Simulation summary

compound & space group & case & functional & remark & result \\
\hline
isolated W adatom on W(110) with in-surface Pd at a concentration of 1/4 ML & - & - & transition-state theory on PBEsol with r2SCAN+rVV10's prefactor & not checked against measurements; the added element's arrangement is assumed; the prefactor is assumed, and may be tenfold off & exchange rate per path with a surface atom at 25 °C 0.00011 s⁻¹; exchange rate per path with a surface atom at 100 °C 0.21 s⁻¹; exchange rate per path with a surface atom at 250 °C 1100 s⁻¹; exchange rate per path with a surface atom at 400 °C 120000 s⁻¹ \\
ZrNi$_{2}$Si$_{2}$ & I4/mmm, #139 & crystal structure from r2SCAN & r2SCAN + SOC + Boltzmann transport with a constant relaxation time & the same calculation in r2SCAN missed its lab check on Hall coefficients for a constant mean free path & ordinary Hall coefficient R$_{0}$ at 295 K in a weak field parallel to a (negative for electron-like carriers) 1.46 ×10⁻¹⁰ m³/C; ordinary part of the weak-field Hall coefficient at 295 K for H//c (R$_{H}$ < 0 if electron-like) 0.312 ×10⁻¹⁰ m³/C; 295 K ordinary Hall coeff. (low field, avg. over directions, − for electrons, + for holes) 1.08 ×10⁻¹⁰ m³/C \\
bcc W(110) / D022 Al3Nb(112) junction & - & listed bottom to top, 12:3 surface-cell match, strain ≤ 1%, close-packed rows parallel & GGA-PBEsol & the same calculation in r2SCAN missed its lab check; an idealized interface & W$_{ad}$ of the W/Al$_{3}$Nb interface with W below 4.56 J/m² \\
Mo & Im$\bar{3}$m, #229 & chlorine interstitial ($\mathrm{Cl_{i}}$), alternative low-energy site, Cl coordinated by 6 Mo, 1.58 Å from the nearest ideal Mo position & r²SCAN & - & Cl Bader charge -1.04 e; Bader atomic volume of chlorine 12.5 Å³ \\
the gas-phase reaction Ag(NEt2) → AgH + EtN=CHMe & - & - & ωB97M-V//PBE0-D3(BJ) & not checked against measurements & reaction enthalpy at 298 K 23.9 kJ mol⁻¹; ΔG$_{r}$ at 298 K and 1 bar -22 kJ mol⁻¹; ΔG$_{r}$ at 500 K and 1 bar -55 kJ mol⁻¹; ΔG$_{r}$ at 700 K and 1 bar -87 kJ mol⁻¹ \\
Mo/o-Hf$_{0.5}$Zr$_{0.5}$O$_{2}$/Mo stack in short circuit ((001)-oriented Pca2_1 film, (110)-oriented metal) & - & 10 cation planes thick, ordered alloy, bcc Mo strained to fit the film, abrupt single-domain model, polarization counted from cubic fluorite, planes counted from the interface that the polarization points away from & r2SCAN+rVV10 & not checked against measurements & cation ⟨q$_{Bader}$⟩ in cation layer 7 2.67 e; cation ⟨q$_{Bader}$⟩ in cation layer 8 2.67 e; cation ⟨q$_{Bader}$⟩ in cation layer 9 2.66 e; cation ⟨q$_{Bader}$⟩ in cation layer 10 2.26 e \\
CoSi$_{2}$ & Fm$\bar{3}$m, #225 & freestanding 1.24 nm thick membrane with (100) surface orientation, made, 9 atomic layers, Si-terminated on both sides, ordered Cl adlayer of 7.1 atoms/nm² on the top surface, T = 300 K, transport along [001] & RPBE on rescaled r2SCAN geometries & not checked against measurements & ballistic electrical conductance per unit transverse length 12.2 G₀/nm; area-specific ballistic conductance G$_{bal}$/A 0.751 ×10¹⁵ S/m²; (G$_{bal}$/A)/(G$_{bal}$/A)_bulk 0.954; σ/σ$_{bulk}$ (same constant τ) 0.730; ballistic conductance normalized to the clean-film value in the same crystallographic direction 0.819 \\
bare (111) face of platinum & - & tricarbonyl(trimethylenemethane)ruthenium adsorbed on a full inhibitor layer of trimethoxy(propyl)silane (bound by Si(nPr)(OMe)3 → SiC6H15O3* + ½ H2; 1.8 per nm²), supercell area of 1.67 nm² & transition-state theory on r2SCAN+rVV10 & not checked against measurements; with estimated vibrations & Arrhenius E$_{des}$ for intact molecular desorption at 250 °C 0.48 eV; base-10 logarithm of the Arrhenius A factor for non-dissociative desorption in s⁻¹ at 250 °C 17.6; log10 k$_{des}$ (k$_{des}$ in s⁻¹) for desorption of the intact molecule at 150 °C 11.9; log10 k$_{des}$ (k$_{des}$ in s⁻¹) for desorption of the intact molecule at 250 °C 13.0 \\
substitutional P on the Rh site 3.3 Å below the Si-terminated (011) surface of MnP-type RhSi & - & lattice parameters b < a < c & RPBE on rescaled rev-vdW-DF2 geometries & the same calculation in rev-vdW-DF2 missed its lab check on pure metals; a whole plane shifted sideways, so it may depend on the slab's size & energy change on replacing one rhodium atom with phosphorus drawn from gaseous PH$_{3}$ less 3/2 H$_{2}$, the removed atom going to solid rhodium 2.94 eV \\
SiH$_{4}$* + Cl* → SiH$_{3}$* + HCl* on the Si-terminated TiSi(210) surface (b < c < a) & - & - & harmonic transition-state theory on optB88-vdW//rev-vdW-DF2 & the same calculation in rev-vdW-DF2 missed its lab check on barriers; only an estimate, as no saddle converged & log₁₀(k$_{1}$/s⁻¹), forward step, per site with θ = 1 for each adsorbed reactant, T = 200 °C -0.3; log₁₀(k$_{1}$/s⁻¹), forward step, per site with θ = 1 for each adsorbed reactant, T = 300 °C 2.3; log₁₀(k$_{1}$/s⁻¹), forward step, per site with θ = 1 for each adsorbed reactant, T = 400 °C 4.2; log10 of the site-normalized backward rate constant in s⁻¹ at unit coverages, 300 °C 12.4 \\
amorphous TiO$_{2}$ surface with an OH density of 4.1 nm⁻² & - & reaction C2H5O* + H2 → EtOH + H* at a full inhibitor layer of ethanol (bound by EtOH + OH* → C2H5O* + H2O; 4.1 per nm²), supercell area of 1.46 nm² & rev-vdW-DF2//r2SCAN+rVV10 & r2SCAN+rVV10 missed its lab check on layers' densities and losses; one patch of a glass that a learned potential made & activation barrier relative to the adsorbed state 1.42 eV; transition-state energy relative to the separated reactants 1.34 eV; ΔE, separated reactants → adsorbed products 1.17 eV; reaction energy between isolated reactants and isolated products 1.52 eV; by-product desorption energy 0.36 eV \\
MoS$_{2}$-WS$_{2}$-MoS$_{2}$ sandwich structure with AbA-CaC-AbA stacking order & - & stacking listed bottom to top, anions in uppercase, layers strained to a common in-plane lattice constant & DFT-LDA & not checked against measurements & lattice constant a 3.124 angstrom; Δφ (electrostatic potential in vacuum, above minus below) 0.0 mV; 2D sheet polarization normal to the plane (positive toward the top) 0.000 pC/m \\